DFT results

alpha-quartz silica [P3221], point defect C_{O}, charge +1, spin 1/2, about C1 symmetry, nucleus: O with 1 C at 1.38 Å and 1 Si at 1.67 Å, 1.38 Å from the atom with the most spin
functional: r2SCAN on HSE06 geometries
remark: this charge is never the stable one
quadrupole coupling eQVzz/h of ¹⁷O: -10.2 MHz
net spin on the atom (in its Voronoi cell): 0.141 electrons

monoclinic hafnium oxide [P21/c], V_{Hf}-V_{O}, charge -3, spin 1/2, on the O site with 3 Hf at a mean 2.08 Å, about C1 symmetry, nucleus: O with 4 Hf at 2.10 to 2.27 Å, 2.1 Å from the atom with the most spin
functional: hybrid DFT (HSE06)
remark: the sign means little, as η is near 1
quadrupole coupling eQVzz/h of ¹⁷O: -0.85 MHz
field-gradient asymmetry η: 0.94

sapphire (alumina), point defect V_{Al}, charge +3, spin 2, about C1 symmetry, nucleus: O with 4 Al at 1.87 to 1.99 Å, 2.31 Å from the atom with the most spin
functional: r2SCAN on HSE06 geometries
remark: a lower, rearranged state exists; the state is in doubt; the ground state is unsure
quadrupole coupling eQVzz/h of ¹⁷O: 3.01 MHz
net spin on the atom (in its Voronoi cell): 0.144 electrons